{"formula": "aqueous [Cd(C2O4)(H2O)4] complex", "case": "octahedral, singlet, ligand bound by 2 carboxyl O; ligand, in any protonation state: oxalate", "xc": "ωB97M-V/SMD//B3LYP-D4 with 12 explicit outer waters", "net intrinsic atomic orbital charge of the outer-sphere water molecules [e]": 0.14}
{"formula": "H2O2-mediated Ge–O bond scission in the SiGe model cluster GeH2(SiH3)-OH in water without cleavage of the etchant's O–O bond", "case": "3 further explicit waters, etchant at 1 mol/L, associative path", "xc": "ωB97M-V/SMD//B3LYP-D4", "remark": "this method missed its lab check", "ΔG‡ at 25 °C (maximum rise in G from the reactants or any prior minimum) [kJ mol⁻¹]": 93.6, "log10 of the reaction rate per bond in 1/s from the Eyring equation at 25 °C with 1 M etchant": -3.6, "per-bond log_10(k_TST/L mol⁻¹ s⁻¹) at 25 °C in the dilute limit": -3.6}
{"formula": "a-ZrSiO4", "case": "reaction Si-O + H2O → Si-OH + H-O of one molecule with one Si-O bond, at one 1.62 Å bond picked for a low product, with the attacked Si bonded to 4 O, and the leaving O to 1 Si and 2 Zr at angles of 90° and 171° to the bond, with the molecule beside it, before it reacts", "xc": "r2SCAN+rVV10", "remark": "a learned potential made the glass; other bonds change too", "Bader effective charge of the Si being attacked [e]": 3.23, "partial charge (Bader) on the leaving O [e]": -1.48, "Bader charge of the oxygen from the molecule [e]": -1.33, "atoms-in-molecules (AIM) net charge of the transferred hydrogen [e]": 0.67}
{"formula": "PtSi(011) (Si termination, axes b < a < c) with a CH2CHCH2 adlayer", "case": "1.58 nm² cell", "xc": "optB88-vdW//rev-vdW-DF2", "remark": "not checked against measurements", "average formation energy per adsorbed species at 6.3 per square nanometre, relative to CH4 and H2 in the gas phase [eV]": 2.44}